First-principles data

hybrid DFT (HSE06) run on TaFe2Pb3O9 in P-3m1 finished: density of states within about 0.4 eV of the Fermi energy = 0.094 states/eV per atom, DOS spin polarization near EF = 99.37 %, maximum local spin moment = 3.960 Bohr magnetons
DFT (PBEsol) run on HfFe5B2 in Immm, chlorine-on-boron substitution, x_Cl = 25% finished: density of states within about 0.4 eV of the Fermi energy = 0.875 states/eV per atom, DOS spin polarization near EF = -35.62 %, total magnetization of the cell = 16.19 Bohr magnetons, maximum local spin moment = 1.826 Bohr magnetons
DFT (r2SCAN) run on Pt9CuZn2 in P4/mmm, neutral Cu-on-Pt antisite (site 1 of 4), 48-atom cell finished: density of states within about 0.4 eV of the Fermi energy = 0.739 states/eV per atom
OFR2 run on NiCu2Al4 in I4/mmm, neutral aluminum antisite on the nickel site, 28-atom supercell finished: density of states within about 0.4 eV of the Fermi energy = 0.261 states/eV per atom